DFT results

We ran optB88-vdW//r2SCAN+rVV10 on MoO2Cl2 adsorbed on a full inhibitor layer of aniline (bound by aniline + OH* → C6H6N* + H2O; 2.7 per nm²) on amorphous MoO₃ with an OH density of 4.1 nm⁻², as a model of native Mo oxide (cell footprint 1.46 nm²) (remark: not checked against measurements; one patch of a glass that a learned potential made) and found that its energy of molecular adsorption, with negative values meaning bound is -0.98 eV.
When a C atom (in C2H5Zn; bonded to 3 H and C) of reacted ZnEt2 (split into C2H5Zn (on Al) and C2H5 (on Al)) on bare Al(111) (coverage 0.91 per nm²) is calculated with PBEsol ΔSCF on r2SCAN+rVV10 geometries (remark: its lab check passed, but had no case like this; other products may be lower; a charge-transfer final state, so the main line may lie higher), the C 1s binding energy (referenced to the Fermi level, calibrated to one measured line) is 284.59 eV.
We ran DFT (r2SCAN) on Tiᵢ in m-hafnium dioxide (spin state with total moment 0 μB for defect charge +2 and 1 μB for defect charge +1) (remark: the spin is unsure; a lower electronic state was found; such barriers missed their lab check, and real ones can be far lower) and found that its nonradiative electron capture barrier in the Marcus approximation, charge state +2 before capture is 0.07 eV.
We ran rev-vdW-DF2 on surface decomposition of CHCHCC* to CHCCC* + H* on the Al termination of Al₃Ta(110) (remark: this method missed its lab check; the surface itself rearranges) and found that its forward barrier Ea,fwd, referenced to the adsorbed reactant is 2.00 eV.
When Al on Zn(0001) in pseudomorphic registry (3 ML) is calculated with r2SCAN+rVV10, the Φ is 3.99 eV, the shortest bond from the contact layer to a substrate Zn atom is 2.86 Å and the top-layer spin magnetic moment per atom (Hirshfeld, absolute value) is 0.00 μB.
When the reaction O-H* + BuCCH → O-(BuCCH·H)* (BuCCH = 1-hexyne) on a-Al₂O₃ (7.2 OH/nm²) (cell footprint 1.11 nm²) is calculated with optB88-vdW//r2SCAN+rVV10 (remark: not checked against measurements; includes a surface proton's move; one patch of a glass that a learned potential made; other bonds change too; the slab has a lower form), the adsorbed-product state energy with respect to the isolated reactants is -0.85 eV.
When the EI fragmentation Ir(CO)(N₂) + e⁻ → [CO]⁺ + Ir(N₂) + 2e⁻ (gas phase) is calculated with B2GP-PLYP-D3(BJ)//ωB97X-D3(BJ) (remark: not checked against measurements), the thermodynamic threshold (T = 0 K) is 17.04 eV.
When a C atom (bonded to 3 H and N; the higher in binding energy of 2 such) of gaseous N,N'-dimethylacetamidine (HMe-amd) (isolated molecular species) is calculated with r2SCAN+rVV10, the interatomic distance between bonded C and H atoms is 1.09 Å and the interatomic distance between bonded C and N atoms is 1.45 Å.
When one hydrogen atom captured by a single vacancy in metallic rhodium (Rh) [Fm3̄m, No. 225] (hydrogen with 3 Rh in its first coordination shell) is calculated with DFT (r2SCAN) (remark: rough, from a coarse k-mesh), the defect relaxation volume is -3.0 Å3.
When iron-doped ZrO₂, antipolar orthorhombic phase (Pbca), 18.8% of cation sites doped, 4.69% of oxygen sites vacant as compensation (cell and ions relaxed to zero stress, single Zr₂₆Fe₆O₆₁ SQS cell) is calculated with DFT (r2SCAN) (remark: not checked against measurements), the smallest pseudocubic lattice constant is 5.029 Å, the pseudocubic lattice parameter bpc, with apc ≤ bpc ≤ cpc is 5.081 Å and the long-axis lattice parameter of the pseudocubic cell is 5.225 Å.
When NH₂(ad) → NH(ad) + H(ad) on β-Mo₂N(001) (Mo/N-terminated) is calculated with harmonic transition-state theory on r2SCAN+rVV10//rev-vdW-DF2 (remark: the same calculation in rev-vdW-DF2 missed its lab check on barriers), the log10 of the forward rate coefficient in s⁻¹ at 200 °C is 1.5, the log10 of the forward rate coefficient in s⁻¹ at 300 °C is 3.5, the log10 of the forward rate coefficient in s⁻¹ at 400 °C is 5.0 and the log10 of the reverse rate coefficient in s⁻¹ per surface site at 300 °C, for unit coverages of the reacting species is 0.4.
We ran DFT (LDA) on polar orthorhombic (Pca21) HfO₂ with Mg on 3.12% of the cation sites and compensating vacancies on 1.56% of the O sites ((111) epitaxial film, biaxial strain of -1%, alloy modelled by one Hf₃₁MgO₆₃ SQS, spatially uniform switching via a tetragonal structure) (remark: not checked against measurements) and found that its polarization switching barrier is 62.4 meV per formula unit, its E_reversed − E_initial (dopants fixed in place) is 10.5 meV per formula unit and its c-axis spontaneous polarization, half the polarization change on switching is 54.2 μC/cm².
When a 3-layer stack of BN in Ab Bc Cb stacking (stacking written from the bottom layer up, anion sites capitalized) is calculated with optB86b-vdW (remark: not checked against measurements), the calculated band-gap energy is 4.21 eV.
When an O atom (bonded to 3 In and 1 Ga; 2.60 Å from the defect) at an O vacancy holding one H (charge +1; as H on metal; the missing O was bonded to 3 In and 1 Ga; nearest metals In at 2.1 Å, Ga at 2.1 Å, In at 2.4 Å, In at 2.6 Å and In at 3.3 Å) in amorphous ternary oxide containing indium and gallium in a mole ratio of 2 to 1 is calculated with LAK on r2SCAN geometries (remark: such values missed their lab check; a learned potential made the glass), the electric quadrupole coupling constant C_Q of the O-17 nucleus is -2.77 MHz.
When an isolated neutral P–Fe atom pair (lowest unrestricted SCF solution located) is calculated with scalar-relativistic Hartree-Fock (remark: unlike r2SCAN's), the difference between the numbers of majority- and minority-spin electrons at 0.9 Å is 3, the difference between the numbers of majority- and minority-spin electrons at 1 Å is 5, the difference between the numbers of majority- and minority-spin electrons at 1.1 Å is 5, the difference between the numbers of majority- and minority-spin electrons at 1.2 Å is 5, the difference between the numbers of majority- and minority-spin electrons at 1.3 Å is 5 and the difference between the numbers of majority- and minority-spin electrons at 1.4 Å is 5.
When a Ga dangling bond (backed by two Sb and one O) with added H near the interface of Al2O3 on Ga-terminated GaSb(001) (depth 0.0 Å in GaSb from interface 1, upper cation-terminated GaSb(001)/Al₂O₃ interface) is calculated with HISS (remark: one site in one model; shallow levels aren't counted; a lower structure may be missing), the stable charge state for EF from EV to EC in GaSb is 0.00 e.
When atomic S adsorbed on α-quartz SiO2(0001) with 9.7 geminal silanols per nm² (coverage 0.70 per nm², reacted: SOH (with OH from the surface, on Si)) is calculated with HSE06-D3//r2SCAN+rVV10 (remark: the same calculation in r2SCAN+rVV10 missed its lab check; other products may be lower), the reactive adsorption energy from the gas (negative if exothermic) is -1.18 eV.
We ran DFT (r2SCAN) on an O atom (bonded to 1 In, 1 Ga and 1 Zn; to 1 In, 1 Ga and 2 Zn without the defect; 3.86 Å from the defect) at interstitial H (charge +1; as a hydroxyl; nearest metals Zn at 2.4 Å, Zn at 2.5 Å, Zn at 2.6 Å, Zn at 2.8 Å and Zn at 2.9 Å) in a-InGaZnO (In:Ga:Zn = 1:3:6) (remark: such values missed their lab check; a learned potential made the glass; includes a lasting rearrangement of the glass) and found that its electric quadrupole coupling constant C_Q of the O-17 nucleus is 3.10 MHz and its ηQ is 0.73.
When an O atom (bonded to Si and Ti of the surface; one of 2 alike) of reacted O3 (split into 3 × O (on Si and Ti)) on bare C54-phase TiSi₂(001) (areal coverage of 0.64 per square nanometer) is calculated with r2SCAN ΔSCF on r2SCAN+rVV10 geometries (remark: its lab check passed, but had no case like this; the thin slab distorts; the surface is metastable, as it has a lower form; other products may be lower), the O 1s binding energy (referenced to the Fermi level, calibrated to one measured line) is 530.22 eV.
We ran optB88-vdW//rev-vdW-DF2 on the reaction Ru(EtCp)2(g) + 4 HCHO(g) → Ru(s) + 7 C2H2(g) + 4 CO(g) + 6 H2(g) (remark: this method missed its lab check, putting depositions too far uphill) and found that its electronic energy of reaction is 18.37 eV, its Gibbs reaction energy at 200 °C, all gases at 1 bar each is 8.06 eV, its Gibbs reaction energy at 300 °C, all gases at 1 bar each is 6.28 eV and its Gibbs reaction energy at 400 °C, all gases at 1 bar each is 4.48 eV.
We ran ωB97M-V//r2SCAN+rVV10 on the reaction N-H* + Ru(dmbd)(CO)3 → N-Ru(CO)3(dmbd·H)* (Ru(dmbd)(CO)3 = tricarbonyl(2,3-dimethylbutadiene)ruthenium) on AlN(0001) surface terminated by NH₂ on three quarters of the top Al and by NH₃ on the remaining quarter (cell footprint 1.00 nm²) (remark: not checked against measurements; includes a surface proton's move; the polar slab has an unscreened field) and found that its adsorbed-product state energy with respect to the isolated reactants is 1.73 eV.
When an O atom (neighbours Ga at 1.87 Å (which has 3 O), In at 2.26 Å (6 O), In at 2.27 Å (6 O), In at 2.39 Å (6 O); 2.6 Å from the defect) at an O vacancy (charge +1; the missing O was bonded to 1 In and 2 Ga; nearest metals Ga at 1.9 Å, Ga at 2.0 Å, In at 2.5 Å, In at 2.9 Å and Ga at 3.2 Å) in amorphous ternary oxide containing indium and gallium in a mole ratio of 1 to 1 is calculated with DFT (r2SCAN) (remark: a learned potential made the glass; it may ionize in a larger cell; this form is never the stable one in HSE06), the integrated s spin density within the atom's PAW sphere is 0.009 electrons and the spin-up minus spin-down p occupancy of the atom's PAW sphere is 0.053 electrons.
We ran harmonic transition-state theory on r2SCAN+rVV10//rev-vdW-DF2 on the surface reaction CH₂NCH_ads → CHNCH_ads + H_ads on IrAl(110), Al/Ir termination (remark: the same calculation in rev-vdW-DF2 missed its lab check on barriers) and found that its log10 of the forward rate coefficient in s⁻¹ at 200 °C is 10.5, its log10 of the forward rate coefficient in s⁻¹ at 300 °C is 11.0, its log10 of the forward rate coefficient in s⁻¹ at 400 °C is 11.3 and its log10 of the reverse rate coefficient in s⁻¹ per surface site at 300 °C, for unit coverages of the reacting species is 4.7.
We ran ωB97X-D3(BJ) on gaseous Al(NEt2)3⁻ (doublet, anion of: tris(diethylamido)aluminium) (remark: the ion is at best metastable) and found that its energy of zero-point vibrations is 11.326 eV.
We ran scalar-relativistic r2SCAN on an isolated neutral Rb–Y atom pair (lowest electronic state found, relative to the separated-atom limit) (remark: not checked against measurements) and found that its pair interaction energy at an interatomic distance of 2.2 Å is 3.104 eV, its pair interaction energy at an interatomic distance of 2.4 Å is 1.521 eV, its pair interaction energy at an interatomic distance of 2.6 Å is 0.675 eV, its pair interaction energy at an interatomic distance of 2.8 Å is 0.191 eV, its pair interaction energy at an interatomic distance of 3 Å is -0.089 eV and its pair interaction energy at an interatomic distance of 3.25 Å is -0.258 eV.
When Cu migration by the vacancy mechanism in V2AlC [P63/mmc] (on Al's site, paired with a vacancy of Al) is calculated with DFT (r2SCAN) (remark: this method missed its lab check; diffusion in real samples may be far faster), the equilibrium-vacancy diffusion activation energy with μ_Al set to bulk Al is 3.97 eV.
When the reaction cyclo[CH(SiI3)CHCHCHCH]* → cyclo[CH(SiI2)CHCHCHCH]* + I* on Ni-terminated δ-Ni2Si(100) (axes b < a < c) is calculated with harmonic transition-state theory on r2SCAN+rVV10//rev-vdW-DF2 (remark: the same calculation in rev-vdW-DF2 missed its lab check on barriers), the log10 of the forward rate coefficient in s⁻¹ at 200 °C is 11.6, the log10 of the forward rate coefficient in s⁻¹ at 300 °C is 11.8, the log10 of the forward rate coefficient in s⁻¹ at 400 °C is 11.9, the log10 of the reverse rate coefficient in s⁻¹ per surface site at 300 °C, for unit coverages of the reacting species is -11.1 and the log10 of the reactive sticking coefficient at 300 °C is 0.0.
We ran transition-state theory on RPBE on a single Ru adatom at a B step (with a triangular microfacet) of Co(0001) (remark: the same calculation in r2SCAN+rVV10 missed its lab check on barriers) and found that its terrace diffusion hop rate per path at 25 °C is 4.8e+10 s⁻¹.
When Cl₂ on 2×1-reconstructed Si₀.₅Ge₀.₅(100) with both atoms of each dimer capped by one Cl (coverage 0.82 per nm², reacted: split into 2 × Cl (on Si), 1 Cl-Cl bond opened) is calculated with HSE06-D3//r2SCAN+rVV10 (remark: not checked against measurements; one random arrangement of the alloy; other products may be lower), the reactive adsorption energy from the gas (negative if exothermic) is -1.73 eV.
We ran DFT (r2SCAN) on the Nᵢ–B_Ga complex in hexagonal gallium(III) nitride (charge -1, atom: B with 4 N at 1.44 to 1.70 Å, part of the defect) and found that its ground-state Bader charge of B is 2.18 e.
We ran rev-vdW-DF2 on single Hf atom on free-standing monolayer 1H-TaS₂ with a single Ta vacancy (at its landing site) (remark: the same calculation in r2SCAN+rVV10 missed its lab check) and found that its distance from the sheet's mid-plane is 2.46 Å.
We ran hybrid DFT (HSE06) on interstitial hydrogen near the Si(001)/SiO₂ interface (model 2) (7.3 Å into the Si from interface 1, bonded to 2 Si at charge +1, bonded to 1 Si at charge -1) (remark: one site in one model; this method missed its lab check) and found that its isotropic 29Si hyperfine splitting constant of the atom bearing the most spin density, in the 0 charge state is -118.5 MHz.